Simulation summary

Calculations on CuMnCrO4 [P4122, no. 91] with r²SCAN+U yield a ρ_calc of 5.41 g cm⁻³ and an energy above the lowest-energy combination of other phases of 14 meV per atom.

Calculations on CuAuAs2Te2 [Cc, no. 9] with r2SCAN meta-GGA yield a ρ_calc of 7.31 g cm⁻³, an energy above the lowest-energy combination of other phases of 39 meV per atom and a cohesive energy per atom of 2.96 eV/atom.

Calculations on CuPt2TiO7 [P-1] with r²SCAN+U yield a ρ_calc of 8.59 g cm⁻³ and an energy above the lowest-energy combination of other phases of 49 meV per atom.

With r²SCAN+rVV10, we obtain for BeWN2 [P63mc, no. 186] a ρ_calc of 10.40 g cm⁻³, an energy above the lowest-energy combination of other phases of -96 meV per atom and a cohesive energy per atom of 6.44 eV/atom.

With r²SCAN+rVV10, we obtain for lithium vanadium disulfide [R-3m, no. 166] a ρ_calc of 3.24 g cm⁻³, an energy above the lowest-energy combination of other phases of 16 meV per atom and a cohesive energy per atom of 4.54 eV/atom.

With r²SCAN+rVV10, we obtain for lithium borocarbide [P63/mmc, no. 194] a ρ_calc of 2.18 g cm⁻³, an energy above the lowest-energy combination of other phases of -88 meV per atom and a cohesive energy per atom of 5.66 eV/atom.

Calculations on Pd3Se4 [C2/m, no. 12] with r²SCAN+rVV10 yield a ρ_calc of 7.78 g cm⁻³, an energy above the lowest-energy combination of other phases of 32 meV per atom, a cohesive energy per atom of 3.77 eV/atom and a total DOS at the Fermi energy of 0.40 per eV per atom.

Calculations on La2Ni2Te [R-3m] with r2SCAN meta-GGA yield a ρ_calc of 6.92 g cm⁻³, an energy above the lowest-energy combination of other phases of 20 meV per atom and a total DOS at the Fermi energy of 0.81 per eV per atom.

With r2SCAN meta-GGA, we obtain for BaNb3S6 [P-62m, no. 189] a ρ_calc of 4.35 g cm⁻³, an energy above the lowest-energy combination of other phases of -77 meV per atom, a cohesive energy per atom of 5.52 eV/atom and a total DOS at the Fermi energy of 0.32 per eV per atom.

Calculations on (SF3)(BF4) [Pnma] with r²SCAN+rVV10 yield a ρ_calc of 2.64 g cm⁻³, an energy above the lowest-energy combination of other phases of -36 meV per atom and a cohesive energy per atom of 4.08 eV/atom.

With r2SCAN meta-GGA, we obtain for MoZnGa2Ge [C2/m, no. 12] a ρ_calc of 6.26 g cm⁻³, a cohesive energy per atom of 3.38 eV/atom and a total DOS at the Fermi energy of 0.038 per eV per atom.

With DFT (PBEsol), we obtain for WGeSi [P4/nmm, no. 129] a ρ_calc of 10.61 g cm⁻³, an energy above the lowest-energy combination of other phases of -10 meV per atom and a total DOS at the Fermi energy of 0.12 per eV per atom.

With r²SCAN+rVV10, we obtain for TaOF3 [I4/m] a ρ_calc of 6.34 g cm⁻³, an energy above the lowest-energy combination of other phases of 44 meV per atom and a cohesive energy per atom of 6.17 eV/atom.

With r2SCAN meta-GGA, we obtain for cesium magnesium bromide [Pm-3m, no. 221] a ρ_calc of 4.21 g cm⁻³, an energy above the lowest-energy combination of other phases of 38 meV per atom and a cohesive energy per atom of 3.14 eV/atom.

Calculations on copper titanate [P21/c, no. 14] with r²SCAN+U yield a ρ_calc of 5.17 g cm⁻³.

Calculations on YRu2Si2 [I4/mmm, no. 139] with r²SCAN+rVV10 yield a ρ_calc of 7.02 g cm⁻³, an energy above the lowest-energy combination of other phases of -168 meV per atom, a cohesive energy per atom of 6.44 eV/atom and a total DOS at the Fermi energy of 0.42 per eV per atom.

With r2SCAN meta-GGA, we obtain for ScGaAlN3 [Cc, no. 9] a ρ_calc of 4.27 g cm⁻³, an energy above the lowest-energy combination of other phases of 127 meV per atom and a cohesive energy per atom of 5.50 eV/atom.

Calculations on ScZr4C4O [I4/mmm, no. 139] with r2SCAN meta-GGA yield a ρ_calc of 6.16 g cm⁻³, an energy above the lowest-energy combination of other phases of 2 meV per atom, a cohesive energy per atom of 7.48 eV/atom and a total DOS at the Fermi energy of 0.17 per eV per atom.

With r2SCAN meta-GGA, we obtain for HfTaMn3Co5Sb5 [R3m, no. 160] a ρ_calc of 9.21 g cm⁻³, a cohesive energy per atom of 4.31 eV/atom and a total DOS at the Fermi energy of 0.335 per eV per atom.

With r2SCAN meta-GGA, we obtain for tetragonal PTO a ρ_calc of 7.60 g cm⁻³, an energy above the lowest-energy combination of other phases of -27 meV per atom and a cohesive energy per atom of 5.75 eV/atom. Measurements on it find a density of 7.82 g/cm³ (macedonite, tetragonal, natural mineral).

Calculations on Cr4RuC4 [R3m] with r2SCAN meta-GGA yield a ρ_calc of 7.39 g cm⁻³, an energy above the lowest-energy combination of other phases of 152 meV per atom, a cohesive energy per atom of 5.48 eV/atom and a total DOS at the Fermi energy of 0.48 per eV per atom.

With r2SCAN meta-GGA, we obtain for Fe2CoNi [Fm-3m, no. 225] a ρ_calc of 8.29 g cm⁻³, an energy above the lowest-energy combination of other phases of 90 meV per atom, a cohesive energy per atom of 4.75 eV/atom and a total DOS at the Fermi energy of 1.29 per eV per atom.

Calculations on Mg3Ni3MnO8 [R-3m, no. 166] with r²SCAN+U yield a ρ_calc of 4.92 g cm⁻³ and an energy above the lowest-energy combination of other phases of 7 meV per atom.

With r2SCAN meta-GGA, we obtain for YHS [P-6m2, no. 187] a ρ_calc of 4.45 g cm⁻³, an energy above the lowest-energy combination of other phases of -82 meV per atom and a cohesive energy per atom of 4.91 eV/atom.